{"formula": "lanthanum beryllate", "sg": "#15", "case": "(100) slab", "xc": "r2SCAN", "specific surface energy [J m-2]": 1.14}
{"formula": "Mn3Ta2O8", "sg": "#88", "case": "(100) slab", "xc": "r2SCAN+U", "remark": "perhaps lowered by a distortion", "specific surface energy [J m-2]": 0.93}
{"formula": "HgGa2O4", "sg": "Pnma", "case": "(001) surface", "xc": "r2SCAN", "specific surface energy [J m-2]": 0.91}
{"formula": "lutetium oxyfluoride", "sg": "#216", "case": "(110) slab", "xc": "r2SCAN", "specific surface energy [J m-2]": 1.02}
{"formula": "KSr2V4Si2N11", "sg": "#100", "case": "(101) slab", "xc": "r2SCAN", "remark": "may be polar", "specific surface energy [J m-2]": 1.59}
{"formula": "ThRhSn", "sg": "#189", "case": "(11-21) slab", "xc": "r2SCAN+rVV10", "specific surface energy [J m-2]": 1.45}
{"formula": "Ag3Cu5O4", "sg": "#12", "case": "(001) slab", "xc": "r2SCAN+U", "specific surface energy [J m-2]": 0.68}
{"formula": "SnMoO2S2", "sg": "#156", "case": "(10-15) slab", "xc": "r2SCAN+rVV10", "remark": "may be polar", "specific surface energy [J m-2]": 1.23}
{"formula": "LiGe2Br5", "sg": "Cm", "case": "(31-1) surface", "xc": "r2SCAN+rVV10", "specific surface energy [J m-2]": 0.14}
{"formula": "CaMgTe2", "sg": "#164", "case": "(01-11) slab", "xc": "r2SCAN+rVV10", "specific surface energy [J m-2]": 0.67}
{"formula": "MoSi", "sg": "#187", "case": "(20-21) slab", "xc": "r2SCAN", "specific surface energy [J m-2]": 2.49}
{"formula": "Cu2VTe2", "sg": "#166", "case": "(01-15) slab", "xc": "r2SCAN+rVV10", "specific surface energy [J m-2]": 0.80}
{"formula": "zinc metaborate", "sg": "#82", "case": "(112) slab", "xc": "r2SCAN", "specific surface energy [J m-2]": 1.25}
{"formula": "AgTaO3", "sg": "R-3c", "case": "(01-18) surface", "xc": "r2SCAN", "specific surface energy [J m-2]": 1.00}
{"formula": "orthorhombic lanthanum scandate", "sg": "#62", "case": "(101) slab", "xc": "r2SCAN", "specific surface energy [J m-2]": 1.42}
{"formula": "lutetium tungstate", "sg": "#167", "case": "(01-12) slab", "xc": "r2SCAN", "specific surface energy [J m-2]": 0.42}